DFT results

Task: estimate the PBEsol result for NiAs-type MgSe (space group P6_3/mmc, hexagonal).
Answer: theoretical smallest direct gap 2.354 eV
In experiments on MgSe (zinc blende, F-43m), the band gap is 4.05 eV (300 K).